Calculated properties

| Formula | Space group | Case | Theory | Remark | Result |
|---|---|---|---|---|---|
| a-InGaO (In:Ga = 1:2) | - | O atom (bonded to 2 In and 2 Ga; 3.90 Å from the defect) at interstitial H (charge +1; as a hydroxyl; nearest metals Ga at 2.6 Å, Ga at 2.6 Å, Ga at 2.7 Å, Ga at 3.1 Å and In at 3.3 Å) | DFT-r2SCAN | such values missed their lab check; a learned potential made the glass; includes a lasting rearrangement of the glass | ¹⁷O quadrupolar coupling constant C_Q 1.86 MHz; EFG tensor asymmetry 0.10 |
| bixbyite In2O3 | Ia-3, no. 206 | complex of a gallium substitutional on indium and a nitrogen substitutional on oxygen, charge +3, spin 1, on the In site with 6 O at a mean 2.19 Å, about C1 symmetry, nucleus: O with 1 N at 1.25 Å and 2 In at 2.44 to 2.48 Å, 1.25 Å from the atom with the most spin | PBEsol on HSE06 geometries | the ground state is unsure | isotropic hyperfine interaction with the oxygen-17 nucleus -10.7 MHz; uniaxial hyperfine constant b of the oxygen-17 nucleus (A∥ = a + 2b) 26.2 MHz; quadrupolar coupling constant χ of oxygen-17 -6.52 MHz; site spin magnetisation (Voronoi-cell integration) 0.601 electrons |